{"compound": "AgCrS2", "space_group": "R3m", "system": "(11-20) surface, 5.2 Å slab", "method": "GGA-PBEsol", "maximum site-projected spin moment [μB]": 2.948}
{"compound": "Pd2Si", "space_group": "P31m", "system": "neutral Pd-on-Si antisite (site 1 of 2), 27-atom cell, Si-rich", "method": "GGA-PBE", "remark": "doubtful: it includes the strain energy of another functional's geometry", "ΔEf [eV]": 3.4}
{"compound": "GeSe2", "space_group": "Fdd2", "system": "(100) surface, 9.8 Å slab", "method": "revTPSS", "ionization potential [eV]": 5.5}
{"compound": "NbVC", "space_group": "P3m1", "system": "(11-20) surface, 7.6 Å slab", "method": "GGA-PBE", "density of states within about 0.2 eV of the Fermi energy [states/eV per atom]": 0.794}
{"compound": "In3Al2P3As2", "space_group": "Cm", "system": "(010) surface, 6.1 Å slab", "method": "HSE06@PBE", "electron affinity (EA) [eV]": 4.5}
{"compound": "SnGeSi2O8", "space_group": "Pmmm", "method": "SevenNet-0 (machine-learned potential)", "bulk modulus B0 [GPa]": 236}
{"compound": "Ge3Si7", "space_group": "Cm", "system": "Al substituting for Ge (site 1 of 3), 1 in 9", "method": "GGA-PBEsol", "remark": "doubtful: it includes the strain energy of another functional's geometry", "ΔE_sub [eV]": 0.8}
{"compound": "GeMg2Se3", "space_group": "P-3m1", "system": "(11-20) surface, 7.9 Å slab", "method": "GGA-PBEsol", "electron affinity (EA) [eV]": 3.6}
{"compound": "AuCuIn2", "space_group": "P-3m1", "system": "(10-10) surface, 3.6 Å film", "method": "GGA-PBEsol", "E_vac − EF [eV]": 4.1}
{"compound": "SnPbSi2", "space_group": "P3m1", "method": "PET-OMAD-S (machine-learned potential)", "bulk modulus B0 [GPa]": 52}
{"compound": "ilmenite NiTiO3", "system": "V_Ni^0, 40-atom supercell", "method": "GGA-PBE", "remark": "not the ground state", "net spin magnetisation per cell [μB]": 12, "maximum site-projected spin moment [μB]": 1.411}
{"compound": "body-centered cubic Au", "system": "(001) surface, 11.6 Å slab", "experiment": "Au (fcc, Fm-3m): work function = 5.47 eV (single crystal, (001) face)", "method": "PW91", "E_vac − EF [eV]": 5.0}
{"compound": "Al2B4P3N3", "space_group": "C2", "method": "RPBE", "remark": "doubtful: it includes the strain energy of another functional's geometry", "ΔEf [eV per atom]": -0.2}
{"compound": "Fe2O3", "space_group": "R-3c", "system": "(10-11) surface, 5.8 Å slab", "method": "vdW-DF-C09", "net magnetization [μB/atom]": 0.8}
{"compound": "P2Te3", "space_group": "Pnma", "system": "(010) surface, 5.8 Å film", "method": "GGA-PBEsol", "ionization potential [eV]": 4.8}
{"compound": "InAl4Sb5", "space_group": "Cm", "system": "S_Sb (site 5 of 5), on 1 of 15 sublattice sites", "method": "GGA-PBE", "remark": "doubtful", "net spin magnetisation per cell [μB]": 0.096, "maximum site-projected spin moment [μB]": 0.016}
{"compound": "Mg2GeSiO6", "space_group": "R3", "system": "V_Mg^0 (site 1 of 2), 40-atom supercell", "method": "LDA", "net spin magnetisation per cell [μB]": 2, "maximum site-projected spin moment [μB]": 0.286}
{"compound": "TaNbW2SSe7", "space_group": "Pm", "method": "rev-vdW-DF2", "remark": "doubtful: it includes the strain energy of another functional's geometry", "energy relative to the composition-weighted average of Nb2W2SSe7 and Ta2W2SSe7 in their Pm forms [meV atom⁻¹]": -0.601}
{"compound": "ThOSe", "space_group": "P4/nmm", "system": "Te_Se, on 1 of 8 sublattice sites", "method": "r2SCAN+rVV10", "ΔE_sub [eV]": 1.3}
{"compound": "NaH6Al3Se2O14", "space_group": "R-3m", "system": "V_O^0 (2-fold site), 26-atom supercell", "method": "GGA-PBEsol", "max. displacement of host atoms [Å]": 0.282}
{"compound": "AgPdMn2As2", "space_group": "P-4m2", "system": "(001) surface, 19.5 Å film", "method": "GGA-PBEsol", "remark": "not the ground state", "net magnetization [μB/atom]": 1.4}
{"compound": "NiSi", "space_group": "Pmmn", "system": "(010) surface, 8.1 Å slab", "method": "r²SCAN", "surface energy per unit area [J/m2]": 1.8}
{"compound": "Ga3AlSb4", "space_group": "Amm2", "method": "LDA", "remark": "doubtful: the gap is so narrow that the bands may be inverted", "electron effective mass [mₑ]": 0.02}
{"compound": "AuAlC2N4", "space_group": "C2/m", "system": "(010) surface, 7.9 Å slab", "method": "GGA-PBEsol", "electron affinity (EA) [eV]": 3.3}